- Sr4TeO3 in Pm-3m, no. 221: rSCAN (remark: doubtful: it includes the strain energy of another functional's geometry) heat of formation -2.1 eV per atom
- ordered InP0.5As0.5 in R-3m, no. 166: r2SCAN meta-GGA heat of formation -0.1 eV per atom
- SrCd2Si2 in I4/mmm, no. 139: optB88-vdW (remark: doubtful: it includes the strain energy of another functional's geometry) heat of formation -0.2 eV per atom
- RuIrAgTi in P3m1, no. 156: r2SCAN meta-GGA heat of formation 0.1 eV per atom